First-principles data

| Formula | Symmetry | Theory | Remark | Formation energy referenced to the Pbam phases of Mg2SnO4 and Zn2SnO4 [meV per atom] |
|---|---|---|---|---|
| MgZnSnO4 | No. 26 | GGA-PBE | doubtful: the cell and its end members may not have kept one structure | 3.867 |
| ordered Mg0.5Zn1.5SnO4 | No. 6 | r²SCAN | doubtful: it includes the strain energy of another functional's geometry | 7.699 |